Computed values

formula	space group	system	theory	result
Mo4AlS8	I-4m2, #119	-	r2SCAN	a-axis length 6.915 Å; lattice constant c 9.778 Å
K2LiLaCl6	Fm-3m, #225	-	PBE	density ρ 2.407 g/cm3; mean nearest-neighbor separation 2.822 Å; mean nearest-neighbour (NN) distance of potassium for a coordination number of 12 3.764 Å
Ta2CS2	-	two-dimensional crystal	r2SCAN	computed Eg 0.00 eV
ZnFe7	R-3m	close pair	r2SCAN	electronic density of states near the Fermi level (within about 0.4 eV) 0.626 states/eV per atom; spin polarization near EF -54.44 %; total magnetic moment per cell 36.6 Bohr magnetons; maximum site-projected spin moment 2.748 Bohr magnetons; defect–defect interaction energy (negative if attractive) 0.048 eV